Computed values

| crystal | symmetry | theory | resistivity times mean free path along worst axis [×10⁻¹⁶ Ω m²] |
|---|---|---|---|
| Au5 Cu1 In2 | Pbam | r2SCAN meta-GGA | 11.9 |
| Ge1 La1 Mg2 Si1 | I4mm | r2SCAN meta-GGA | 27.9 |
| Ag6 Ba8 Rh1 | R-3 | r2SCAN meta-GGA | 45.7 |
| Al4 Ir5 Zr1 | P4/mmm | r2SCAN meta-GGA | 20.6 |